Computed values

| crystal | symmetry | case | method | distance from the Br atom to its nearest neighbour, B (charge +2) [Å] | displacement of the Br atom from the lattice site (charge +2) [Å] | distance from the Br atom to its nearest neighbour, B (charge +1) [Å] | displacement of the Br atom from the lattice site (charge +1) [Å] |
|---|---|---|---|---|---|---|---|
| cubic BAs | F-43m | Br on As's site | HSE06 hybrid DFT | 2.26 | 0.05 | 2.19 | 0.07 |